Computed values

Formula, Space group, Case, Method, Remark, Result
MoWCoNi2Si4, C2, at 4 GPa, r2SCAN+SOC, -, density of electronic states g(E) within roughly 0.4 eV on either side of the Fermi level 0.448 states/eV per atom
BSe, P63/mmc, -, DFT-LDA, -, E_f 0.98 eV atom⁻¹
Ti2Cd, P63/mmc, -, HSE06 hybrid DFT, -, stiffness matrix element C13 39.24 GPa; stiffness matrix element C33 229.6 GPa; stiffness matrix element C44 37.18 GPa; largest local magnetic moment (spin contribution) 1.372 Bohr magnetons; ν_VRH 0.303; longitudinal wave velocity of the polycrystalline aggregate 5.136 km s⁻¹
CrCoPt2, P4/mmm, -, MGGAC, -, density of electronic states g(E) within roughly 0.2 eV on either side of the Fermi level 0.954 states/eV per atom; spin polarisation in the vicinity of the Fermi level -19.03 %; largest local magnetic moment (spin contribution) 3.006 Bohr magnetons
TaNb2Ni2Al7, Cm, -1.5% strain applied along the [010] axis, optB86b-vdW, -, density of electronic states g(E) within roughly 0.4 eV on either side of the Fermi level 0.602 states/eV per atom
RbKOsO2F4, Cm, 16 GPa, DFT (PBEsol), -, calculated bandgap energy 1.11 eV
Cd2GeSe4, I-42m, -, LAK, doubtful: it includes the strain energy of another functional's geometry, ΔE (vs. Aem2 phase) -75.66 meV/atom
Hf2Co3NiSi4, C222, -, HSE06 hybrid DFT, -, mean atomic volume 13.1 Å^3/atom
Cr3MnO8, Cm, -, HSE06 hybrid DFT, -, total magnetic moment per atom 0.75 μB per atom
Ba2Sr2Zn, I4/mmm, "+2.25% [100] uniaxial strain, lateral dimensions fixed", AM05, -, calculated bandgap energy 0.00 eV
ordered Cd0.75Zn0.25Te0.5Se0.5, Pm, "ordered, space group P1, 58% unlike pairs", PET-OMAD-S (machine-learned potential), -, mean atomic volume 29.5 Å^3/atom
Nb2CSTe, P3m1, -, optB88-vdW, -, E_f -0.79 eV atom⁻¹
ordered Li0.5Na0.5IrO3, R3, -, MACE-MPA-0 (machine-learned potential), -, G_Hill 58.09 GPa; VRH-averaged elastic modulus E 154.9 GPa; stiffness matrix element C11 254.1 GPa; stiffness matrix element C12 117.2 GPa; stiffness matrix element C13 128.8 GPa; stiffness matrix element C33 167.4 GPa
Y4PdAl3, Pmm2, -, r2SCAN meta-GGA, -, E_f -0.58 eV atom⁻¹
BeCd3S2Te2, R3m, -, optB88-vdW, -, E_f -0.56 eV atom⁻¹
CrMnAl, I4mm, -, MACE-MPA-0 (machine-learned potential), -, lowest zone-center optical phonon frequency (negative if imaginary) 193.7 cm-1